## non-polar orthorhombic (Pbcn) HfO2 with Y on 6.25% of the cation sites and compensating vacancies on 1.56% of the O sites, stress-free, one quasi-random Hf30Y2O63 cell
r2SCAN+rVV10 results
mean Bader charge of Y: 2.25 e
mean Bader charge of Hf: 2.73 e
mean Bader charge of O: -1.37 e

## gas-phase dissociative ionization e⁻ + GaCl2(OtBu) → GaCl2⁺ + OtBu + 2 e⁻
ωB97M-V//ωB97X-D3(BJ) results
remark: not checked against measurements
thermochemical threshold energy at 0 K: 11.84 eV

## β-Si3N4(0001) with 6.0 NH2 and 6.0 NH per nm², etch step (*N)2(*NH)SiH + H2O(g) → (*N)2(*NH)Si(OH) + H2(g) (H2O replacing H), 1.50 nm² cell
r2SCAN+rVV10 results
remark: this method missed its lab check on barriers
activation barrier (from the adsorbed state): 2.11 eV
transition-state energy (relative to the separated reactants): 1.49 eV
reverse barrier (from the adsorbed products): 2.91 eV

## AlSb (aluminum antimonide), Co at an interstitial site (Co<sub>i</sub>)
HSE06 results
remark: a lower state may be missing; this method missed its lab check on levels
zero phonon line (hole capture at charge 0): 1.29 eV
relaxation energy (hole capture at charge 0): 0.10 eV
emission peak if radiative (hole capture at charge 0): 1.19 eV
emission width at 300 K (hole capture at charge 0): 0.17 eV

## bare monoclinic-phase HfO<sub>2</sub> (001) substrate, surface Hf atom (bonded to 5 O, and to Cl of the adsorbate; 0.9 Å below the adsorbate-free surface's top heavy atom; one of 2 alike) beside reacted TiCl4 (split into Cl3Ti (on Hf and O) and Cl (on Hf)), coverage 0.95 × 10¹⁴ cm⁻²
HSE06 ΔSCF on r2SCAN+rVV10 geometries results
remark: its lab check passed, but had no case like this; the surface is metastable, as it has a lower form; other products may be lower; less sure for a transition metal in a compound
core-level Hf 4f7/2 binding-energy shift (relative to the substrate's own line): -0.15 eV

## Si<sub>3</sub>H<sub>8</sub>* → SiH<sub>3</sub>SiH<sub>2</sub>SiH<sub>2</sub>* + H* on the Si-terminated (10-11) surface of hexagonal MoSi<sub>2</sub>
harmonic transition-state theory on r2SCAN+rVV10//rev-vdW-DF2 results
remark: the same calculation in rev-vdW-DF2 missed its lab check on barriers; the saddle has no imaginary mode on a rigid slab; the saddle is mainly another motion than the bond's breaking
log10 of the forward rate constant in s⁻¹ (200 °C): 9.0
log10 of the forward rate constant in s⁻¹ (300 °C): 9.6
log10 of the forward rate constant in s⁻¹ (400 °C): 9.9
log10 of the reaction probability per collision from the gas (300 °C): -2.8

## C54 TiSi<sub>2</sub>, C at an interstitial site (C<sub>i</sub>), most stable configuration on the diffusion path
PBEsol results
remark: a rival form or path lies close; not checked against measurements
relaxation volume: 2.1 Å³

## dissociative electron attachment to gas-phase AlH(OSiH<sub>3</sub>) yielding H⁻ and Al(OSiH<sub>3</sub>)
r2SCAN-D4//ωB97X-D3(BJ) results
remark: not checked against measurements
thermochemical threshold energy at 0 K: 0.99 eV